[DFT-HSE06] RhPd intermetallic, (11-20) surface slab, t ≈ 10 Å, outermost Pd atoms replaced with Pt: work function φ = 5.05 eV
[DFT-HSE06] orthorhombic RbPd2F5 (rubidium palladium fluoride) (Imma) (remark: doubtful: the run may have ended in a false, metastable or unconverged electronic or spin state): electronic DOS in a window of about ±0.4 eV centered on the Fermi energy = 0.245 states/eV per atom
[DFT-HSE06] Ta2TiO6 (C2/m): maximum site-projected spin moment = 0.923 μB
[DFT-PBEsol] tetragonal Pu2Pt2In intermetallic (P4/mbm), cadmium on the indium site (Cd_In), on 1 of 6 sublattice sites (remark: not the ground state): a-axis lattice constant = 7.558 Å, unit cell dimension c = 3.770 Å, average nearest-neighbor distance at the 4-coordinate dopant site = 2.952 Å, ΔV/V (per-atom volumes) = -0.011 %
[DFT (LDA)] orthorhombic Ti4O (titanium oxide) (Pmmm), neutral titanium monovacancy (V_Ti) (site 2 of 6), 30-atom supercell, Ti-rich conditions (remark: doubtful: it includes the strain energy of another functional's geometry): defect formation energy = 3.76 eV
[DFT-r2SCAN] tetragonal Mn3B2 (manganese boride) (P4/mbm): electronic DOS in a window of about ±0.4 eV centered on the Fermi energy = 0.555 states/eV per atom, near-E_F spin polarization = 48.71 %, maximum site-projected spin moment = 2.165 μB
[DFT-HSE06] Zr2NbCN2 (I4/mmm) (remark: doubtful: it includes the strain energy of another functional's geometry): formation energy = -1.45 eV atom⁻¹
[MACE-MPA-0 (machine-learned potential)] orthorhombic Bi4Co2Hf3Sc5Zr4 (Amm2): K_0 = 91 GPa
[PET-OMAD-S (machine-learned potential)] cubic Ba2HfTaO6 (barium hafnium tantalum oxide) (Fm-3m), cesium on the barium site (Cs_Ba), on 1 of 8 sublattice sites: ΔE_sub = 1.05 eV
[HSE06+D3(BJ)] orthorhombic Se (P2_12_12_1), neutral selenium self-interstitial (Se_i), pure-element reservoirs, 32-atom supercell (remark: doubtful: it includes the strain energy of another functional's geometry): defect formation energy = 0.08 eV
[DFT-PBEsol] tetragonal LaPtGaN (lanthanum platinum gallium nitride) (P4/nmm), neutral platinum monovacancy (V_Pt), 32-atom host supercell: electronic DOS in a window of about ±0.4 eV centered on the Fermi energy = 0.352 states/eV per atom
[DFT (LDA)] rhombohedral Y4AuCu2Zn intermetallic (R-3m), (10-10) facet, 7.1 Å thick layer: electronic DOS in a window of about ±0.2 eV centered on the Fermi energy = 0.977 states/eV per atom